Co4Ni5Pt (Amm2) | r2SCAN | density of states within about 0.2 eV of the Fermi level: 0.787 states/eV per atom | spin polarisation near the Fermi level: -63.39 % | largest spin moment on one atom: 2.018 μB
NbRuSi (Pnma) | BEEF-vdW | calculated band gap: 0.00 eV; vs lab value: NbRuSi (TiFeSi type, oI36, Ima2): band gap 0 eV (a metal, no gap)
TiCu<sub>2</sub>AgSe<sub>4</sub> (I-42m, tetragonal) | SevenNet-l3i5 (machine-learned potential) | shear modulus (Hill average): 12.03 GPa | Young's modulus (Hill average): 33.64 GPa | elastic constant C11: 65.85 GPa | elastic constant C12: 49.50 GPa | elastic constant C13: 49.72 GPa | elastic constant C33: 64.52 GPa
MoTi<sub>4</sub>GeSi<sub>2</sub> (Imm2, orthorhombic), -1.2% biaxial strain in the (001) plane | HISS | density of states within about 0.2 eV of the Fermi level: 0.397 states/eV per atom | energy relative to the unstrained cell: 2.534 meV/atom | mean in-plane stress, positive in tension: -2.518 GPa
OsMnSe<sub>2</sub> (P-4m2, tetragonal) | rev-vdW-DF2 | net magnetic moment: 0.52 μB/atom
Rb<sub>3</sub>K<sub>3</sub>H<sub>4</sub>F<sub>2</sub> (C2, monoclinic) | r2SCAN+D4+SOC | formation energy: -1.16 eV/atom
Mg<sub>4</sub>N<sub>2</sub>Se (Cmcm, orthorhombic) | PET-OMat-S (machine-learned potential) | bulk modulus: 88 GPa
Ti3PtSi4 (Pm), -0.75% uniaxial strain along [001] | rSCAN | density of states within about 0.2 eV of the Fermi level: 0.572 states/eV per atom